DFT results

Calculations on Ag2CuZn3 [Cmmm] with PET-OMat-S (machine-learned potential) yield a G$_{VRH}$ of 24.26 GPa, an E$_{VRH}$ of 66.88 GPa, a ν (Hill average) of 0.379, a longitudinal wave velocity of the polycrystalline aggregate of 3.776 km s⁻¹, a polycrystalline shear wave velocity of 1.669 km s⁻¹ and a Debye temperature (elastic) of 226.9 K.
Calculations on Sn incorporated on the Ge sublattice (next to 3 Ir) in Mg$_{4}$IrPdGe$_{2}$ [P$\bar{6}$m2, no. 187] (dopant: Sn, 25%) with GGA-PBEsol yield a density of states N(E) averaged over approximately E$_{F}$ ± 0.4 eV of 0.212 states/eV per atom.
With TM, we obtain for a sheet of ZrSnSe4 [Pmn21] (1 layer) a WF of 5.96 eV.
Calculations on a (1 0 0)-oriented surface of BeCd$_{3}$Te$_{4}$ [I$\bar{4}$2m, no. 121] (t$_{film}$ = 15.7 Å) with WC (remark: doubtful: it includes the strain energy of another functional's geometry) yield a surface energy of 0.81 J/m^2.
Calculations on BaTiV2O8 [P-3m1] with r2SCAN+D3(BJ) (remark: doubtful) yield a hole conductivity effective mass (directional harmonic mean) of 2.160 m_e.
With HSE, we obtain for a neutral Li vacancy in LiLuTe$_{2}$ [P$\bar{3}$m1, no. 164] (36-atom supercell, referenced to the pure elements) (remark: doubtful: it includes the strain energy of another functional's geometry) a defect formation energy of 2.55 eV.
With HSE, we obtain for Si$_{3}$C$_{2}$Ge [Pmn2$_{1}$, no. 31] a density of states N(E) averaged over approximately E$_{F}$ ± 0.4 eV of 0.092 states/eV per atom.
With MS1, we obtain for a (0 1 0)-oriented surface of Fe$_{3}$Si$_{4}$ [C2/m, no. 12] (t$_{film}$ = 3.6 Å) a WF of 4.35 eV.
Calculations on the (11-20) surface of Pd3Au2In2Sn [R3m] (8.8 Å film) with HSE yield a calculated band-gap energy of 0.00 eV.
With PET-OMat-S (machine-learned potential), we obtain for LaYPdCu [F$\bar{4}$3m, no. 216] a longitudinal wave velocity of the polycrystalline aggregate of 3.694 km s⁻¹, a polycrystalline shear wave velocity of 1.708 km s⁻¹ and a Debye temperature (elastic) of 201.1 K.
Calculations on CaC$_{2}$N$_{2}$S$_{2}$ [C2/c, no. 15] with HSEsol yield a calculated band-gap energy of 4.50 eV.
With r2SCAN+D3(BJ), we obtain for a (0 1 0)-oriented surface of Ag$_{4}$Al$_{3}$ [Cm, no. 8] (t$_{film}$ = 5.9 Å) a density of states N(E) averaged over approximately E$_{F}$ ± 0.2 eV of 0.322 states/eV per atom.
Calculations on Rb$_{2}$SnZn$_{2}$Te$_{4}$ [C2/m, no. 12] with r2SCAN+D3(BJ)+SOC (remark: doubtful: it includes the strain energy of another functional's geometry) yield a formation enthalpy of -0.73 eV/atom.
Calculations on TiVWFe$_{5}$Co$_{4}$ [P1, no. 1] with PET-OMat-S (machine-learned potential) yield a G$_{VRH}$ of 63.14 GPa, an E$_{VRH}$ of 148.1 GPa, a highest Γ-point phonon frequency of the simulation cell of 313.4 cm-1, a mixing energy relative to TiVWCo$_{9}$ and TiVWFe$_{9}$ in the R3m structure of 2.595 meV per atom, a ν (Hill average) of 0.172 and a longitudinal wave velocity of the polycrystalline aggregate of 4.080 km s⁻¹.
With GGA-PBEsol, we obtain for VTl2F4 [I4/mmm] a volume per atom of 16.7 A^3/atom.
Calculations on Sc$_{3}$AlO [Pmmm, no. 47] with WC yield a density of states N(E) averaged over approximately E$_{F}$ ± 0.4 eV of 0.610 states/eV per atom.
With GGA-PBEsol, we obtain for wolframite-type GaNbO$_{4}$ a lowest zone-centre optic mode frequency (negative when imaginary) of 134.8 cm-1.
Calculations on the (11-20) surface of SrAgP [P63/mmc] (6.5 Å film) with PET-OMAD-S+D3(BJ) (machine-learned potential) yield a surface energy of 1.46 J/m^2.
With r²SCAN, we obtain for a (1 0 0)-oriented surface of CrIr$_{2}$Rh [I$\bar{4}$m2, no. 119] (t$_{film}$ = 3.8 Å) (remark: doubtful) a net magnetic moment μ of 0.69 Bohr magnetons per atom.
Calculations on a (1 0 1)-oriented surface of Mn$_{4}$FeNi$_{5}$ [P4/mmm, no. 123] (t$_{film}$ = 10.7 Å) with HSE (remark: doubtful: it includes the strain energy of another functional's geometry) yield a surface energy of 1.92 J/m^2.
Calculations on L21 FeCo$_{2}$Ge with GGA-PBEsol yield a density of states N(E) averaged over approximately E$_{F}$ ± 0.4 eV of 1.126 states/eV per atom, a spin polarization around the Fermi energy of -66.44 % and a largest atomic spin magnetic moment of 2.807 μ_B.
With GGA-PBEsol, we obtain for vanadium incorporated on the Mo sublattice (8-fold site) in Nb$_{3}$WMo$_{2}$Co$_{7}$ [R3m, no. 160] (1 of 8 replaced) an a-axis lattice constant of 4.742 Å, a unit-cell parameter c of 25.40 Å, an average distance from the impurity site to the 8 nearest atoms of 2.570 Å and a ΔV$_{atom}$/V$_{atom}$ of -0.348 %.
With GGA-PBEsol, we obtain for NaMgSb [P4/nmm] a formation enthalpy of -0.51 eV/atom.
Calculations on Zn incorporated on the Mg sublattice in MgHfN$_{2}$ [I4$_{1}$/amd, no. 141] (1 of 8 replaced) with GGA-PBEsol yield an energy of substitution of 2.28 eV.